hybrid DFT (HSE06) gives a 2D sheet of orthorhombic CrSCl (space group Pmmn, orthorhombic) (1L) an electron affinity of 5.56 eV.